First-principles data

When an O atom (bonded to 2 Ga and 1 Zn at 1.80 to 2.00 Å) in InGaZnO₄ (amorphous, quench rate = 3 K/ps) (non-defective cell, melt-quench realization 1) is calculated with HSE06 on r2SCAN geometries (remark: such values missed their lab check; a learned potential made the glass), the oxygen-17 quadrupolar coupling C_Q is 4.94 MHz.